Simulation summary

[PBEsol] Sc3In2N5 in C2/m: electron band mass = 0.48 m_0
[r²SCAN+rVV10] 3R-tungsten disulfide: electron band mass = 0.56 m_0
[r2SCAN] WMoO6 in Pm (remark: doubtful): electron band mass = 0.86 m_0
[GFN1-xTB (tight binding)] B6N3As2P in P31m: electron band mass = 0.56 m_0